Calculated properties

LaYTe3(100) (Pnma, orthorhombic) | r2SCAN+rVV10 | surface energy γ 0.7 J m⁻²
LaGe (Cmcm, orthorhombic), non-spin-polarized | r2SCAN+rVV10 | density ρ 6.56 g/cm3 | crystal binding energy relative to isolated atoms 5.08 eV per atom | DOS at the Fermi level 0.832 per eV per atom
layer of ZnSe on −0.5%-strained Ga3InAs4, starting with the cation plane | HSE06 with PBE spin-orbit shift and PBE potential alignment (remark: positive if it keeps its carrier in the second material) | valence band discontinuity 1.20 eV | conduction band offset (CBO) 0.159 eV
CaPdGa (Pnma, orthorhombic) | DFT (r2SCAN) | magnetic moment 0.0 μ_B/atom